DFT results

Compound & Symmetry & Method & Result \\
\hline
MgCo$_{2}$IrC & P4/mmm, tetragonal & r²SCAN & EFG asymmetry parameter η at the Co site 0.85 \\
LaMg4Pt & Pmma & r²SCAN & EFG asymmetry parameter η at the La site 0.12; principal EFG component V$_{zz}$ at the Pt site 11.8 ×10²¹ V/m²; EFG asymmetry parameter η at the Pt site 0.78 \\
La$_{2}$Au$_{2}$Ga & P4/mbm, tetragonal & r²SCAN & EFG asymmetry parameter η at the La site 0.30; principal EFG component V$_{zz}$ at the Au site 25.4 ×10²¹ V/m²; EFG asymmetry parameter η at the Au site 0.13 \\
Ba2Pt3Zn5 & Ibam & r²SCAN & EFG asymmetry parameter η at the Ba site 0.24 \\
ZnCrIrO6 & P42nm & r²SCAN & EFG asymmetry parameter η at the Zn site 0.53 \\
TlLaHgTe$_{3}$ & Cmcm, orthorhombic & r2SCAN+rVV10 & EFG asymmetry parameter η at the Tl site 0.35 \\
VCoNiIr & Pmmm, orthorhombic & r²SCAN & EFG asymmetry parameter η at the Co site 0.50 \\
Ti2MnNiPt2Ga2 & P-4m2 & r²SCAN & EFG asymmetry parameter η at the Ti site 0.14; EFG asymmetry parameter η at the Mn site 0.22 \\
Ag4Au4Al & I4/mmm & r²SCAN & EFG asymmetry parameter η at the Ag site 0.70; principal EFG component V$_{zz}$ at the Au site 6.31 ×10²¹ V/m²; EFG asymmetry parameter η at the Au site 0.99; magnitude of C$_{Q}$(Au) 83.5 MHz; frequency of the uppermost Au NQR line 48.1 MHz \\
V2MoPt & P4/mmm & r²SCAN & EFG asymmetry parameter η at the V site 0.12 \\
K$_{2}$Mn$_{2}$Br$_{7}$ & P$\bar{1}$, triclinic & r2SCAN+U+rVV10 & EFG asymmetry parameter η at the K site 0.95; EFG asymmetry parameter η at the Mn site 0.91 \\
Ca$_{3}$Mg$_{2}$Pt$_{3}$ & P6$_{3}$/mcm, hexagonal & r²SCAN & EFG asymmetry parameter η at the Pt site 0.52 \\
NiIrO4 & Cmmm & r2SCAN+U & EFG asymmetry parameter η at the Ni site 0.48; principal EFG component V$_{zz}$ at the Ir site 28.8 ×10²¹ V/m²; EFG asymmetry parameter η at the Ir site 0.96 \\
SrLaPt2 & P4/mmm & r²SCAN & EFG asymmetry parameter η at the Pt site 0.00 \\
ordered Sr$_{0.75}$Ca$_{0.25}$Au & Im$\bar{3}$m, cubic & r²SCAN & EFG asymmetry parameter η at the Au site 0.00; magnitude of C$_{Q}$(Au) 90.8 MHz; frequency of the uppermost Au NQR line 45.4 MHz \\
La$_{2}$Pd$_{4}$AuP$_{3}$ & P$\bar{4}$m2, tetragonal & r²SCAN & EFG asymmetry parameter η at the La site 0.27; principal EFG component V$_{zz}$ at the Au site 12.8 ×10²¹ V/m²; EFG asymmetry parameter η at the Au site 0.00 \\
VRh$_{2}$Pt & P4/mmm, tetragonal & r²SCAN & EFG asymmetry parameter η at the Rh site 0.28 \\
La$_{2}$YAu$_{3}$ & Cmmm, orthorhombic & r²SCAN & EFG asymmetry parameter η at the La site 0.27 \\
Y$_{3}$RhPt$_{2}$InSn$_{2}$ & Amm2, orthorhombic & r²SCAN & EFG asymmetry parameter η at the Sn site 0.13 \\
Ba$_{3}$Au$_{3}$P$_{2}$ & Cmcm, orthorhombic & r2SCAN+rVV10 & EFG asymmetry parameter η at the P site 0.09 \\
VRh$_{4}$Pt$_{4}$ & I4/mmm, tetragonal & r²SCAN & EFG asymmetry parameter η at the Rh site 0.30 \\
La2Ru3Ir & R-3m & r²SCAN & EFG asymmetry parameter η at the Ru site 0.17 \\
Mn$_{2}$Ir$_{5}$GeB$_{2}$ & P4/mbm, tetragonal & r²SCAN & EFG asymmetry parameter η at the B site 0.60; frequency of the uppermost B NQR line 0.135 MHz \\
LiTl2AuTe2 & Ibam & r2SCAN+rVV10 & EFG asymmetry parameter η at the Li site 0.20 \\
TlCuHgSe$_{2}$ & P2/c, monoclinic & r2SCAN+rVV10 & EFG asymmetry parameter η at the Tl site 0.15 \\
TiCoRhIr & Pmmm, orthorhombic & r²SCAN & EFG asymmetry parameter η at the Co site 0.41 \\
LaPd2PtSi & I4mm & r²SCAN & EFG asymmetry parameter η at the Pd site 0.47 \\
La$_{2}$Ir$_{4}$PdGe$_{3}$ & P$\bar{4}$m2, tetragonal & r²SCAN & EFG asymmetry parameter η at the La site 0.19 \\
KHgRuCl$_{6}$ & P312, trigonal & r2SCAN+rVV10 & EFG asymmetry parameter η at the Cl site 0.98 \\
KTlHgSe2 & Pccm & r2SCAN+rVV10 & EFG asymmetry parameter η at the Tl site 0.05 \\
Mg$_{2}$Hf$_{3}$Pt$_{3}$ & P6$_{3}$/mcm, hexagonal & r²SCAN & EFG asymmetry parameter η at the Pt site 0.23 \\
Tl$_{2}$Pb$_{2}$OsO$_{6}$ & C2/m, monoclinic & r²SCAN & EFG asymmetry parameter η at the Pb site 0.47; principal EFG component V$_{zz}$ at the Os site 4.76 ×10²¹ V/m²; EFG asymmetry parameter η at the Os site 0.09 \\